r2SCAN+rVV10 run on amorphous SiO2 with 4.1 OH per nm², reaction O-H* + butanal → O-(butanal·H)*, 1.45 nm² cell (remark: this method missed its lab check on barriers; one patch of a glass that a learned potential made; the slab has a lower form) finished: Ea from the adsorbed state = 1.19 eV, apparent activation energy relative to the separated reactants = 0.00 eV
rev-vdW-DF2 run on As in place of one Ta atom 4.2 Å below the Si-terminated TaSi2(10-12) surface (remark: this method missed its lab check on pure metals; metastable, as a structure with a displaced host atom lies lower) finished: substitutional impurity formation energy (μ_As set by gaseous AsH₃ minus 3/2 H₂, μ_Ta by bulk solid Ta) = 3.34 eV
r2SCAN+rVV10 run on Ca-doped SrTiO₃ perovskite (6 Ca replacing Sr per 8 f.u.), one stress-free SQS supercell, P42mc symmetry, apc ≤ bpc ≤ cpc (remark: not checked against measurements; the perovskite cell's tilts and polarity may come from its cation order; the cell is polar, so this may be a frozen ferroelectric's response; omits the quantum motion that keeps real SrTiO3 non-polar; includes local shifts around the defects) finished: ionic dipole moment per unit volume from formal charges = 23.1 μC/cm²
ωB97X-D3(BJ) run on gaseous AlOF2⁻, singlet, anion of: difluorooxoaluminium finished: harmonic wave number ν̃ of vibration 1 of 6 in order of increasing energy = 277 1/cm, harmonic wave number ν̃ of vibration 2 of 6 in order of increasing energy = 278 1/cm, harmonic wave number ν̃ of vibration 3 of 6 in order of increasing energy = 325 1/cm, harmonic wave number ν̃ of vibration 4 of 6 in order of increasing energy = 650 1/cm, harmonic wave number ν̃ of vibration 5 of 6 in order of increasing energy = 756 1/cm, harmonic wave number ν̃ of vibration 6 of 6 in order of increasing energy = 1055 1/cm
CCSD(T)//ωB97X-D3(BJ) run on gas-phase dissociative electron attachment e⁻ + BMe → B⁻ + CH3 (remark: not checked against measurements) finished: thermodynamic threshold energy at 0 K = 3.63 eV
transition-state theory with Eckart tunneling on ωB97M-V//ωB97X-D3(BJ) run on gas-phase reaction C6H5NH2 + Si(OH)(OSiH3)3 → H2O + Si(OSiH3)3(NHC6H5), second reactant: a molecular model of a lone silanol; surface modeled: silica (remark: not checked against measurements) finished: log10 rate constant (cm3 molecule-1 s-1, 100 °C, high-P limit) = -33.3, log10 rate constant (cm3 molecule-1 s-1, 200 °C, high-P limit) = -30.1, log10 rate constant (cm3 molecule-1 s-1, 300 °C, high-P limit) = -28.0, log10 rate constant (cm3 molecule-1 s-1, 400 °C, high-P limit) = -26.4
RPBE//rev-vdW-DF2 run on bond scission of adsorbed AlHCl₂ that gives AlHCl* and Cl* on copper (111) (remark: this method puts whole depositions too far uphill) finished: ΔE_rxn (species adsorbed separately) = 0.38 eV
RPBE on rescaled rev-vdW-DF2 geometries run on Cl in place of one Al atom 5.5 Å below the Al-terminated γ-TiAl(110) surface, indices of the four-atom cell (remark: the same calculation in rev-vdW-DF2 missed its lab check on pure metals) finished: substitution energy ΔE_sub (Cl source: HCl gas minus 0.5 H₂, Al sink: solid Al) = 2.87 eV
r2SCAN-D4/SMD//B3LYP-D4 run on aqueous cleavage of the Si-O bond of Si(CH3)3-OSiH3 (a cluster model of a low-k organosilicate) by H2O2 (keeping its O-O bond), plus 3 explicit H2O, etchant conc. 1 M, proceeding associatively (remark: this method missed its lab check) finished: ΔG‡(25 °C, largest rise from reactants or any earlier minimum) = 122.9 kJ/mol, log10(k_Eyring/s⁻¹) per bond at 25 °C with 1 mol/L etchant = -8.7
ωB97M-V//ωB97X-D3(BJ) run on the gas-phase dissociation Zr(NH2)(NMe2)2⁻ → Zr(NH2)(NMe2) + NMe2⁻ (remark: not checked against measurements; a ground state's spin is unsure; spin-contaminated) finished: 0 K dissociation energy = 3.55 eV
r2SCAN run on amorphous In-Ga-Zn-O (In:Ga:Zn = 2:1:1), Zn atom (bonded to 4 O; 2.98 Å from the defect) at an O vacancy holding one H (charge +1; as H on metal; the missing O was bonded to 2 In and 1 Ga; nearest metals In at 2.1 Å, In at 2.4 Å, Zn at 2.6 Å, Ga at 2.7 Å and Zn at 3.1 Å) (remark: such values missed their lab check; a learned potential made the glass) finished: C_Q(⁶⁷Zn) = 25.8 MHz, quadrupolar asymmetry parameter ηQ = 0.69
scalar-relativistic CCSD(T) run on Mn–Cu pair (neutral atoms, isolated), state: lowest found, energy reference: free atoms (remark: not checked against measurements) finished: pair potential V(r) at r = 0.8 Å = 202.8 eV, pair potential V(r) at r = 0.9 Å = 124.3 eV, pair potential V(r) at r = 1.2 Å = 31.47 eV, pair potential V(r) at r = 1.3 Å = 20.61 eV, pair potential V(r) at r = 1.4 Å = 12.90 eV, pair potential V(r) at r = 1.5 Å = 8.011 eV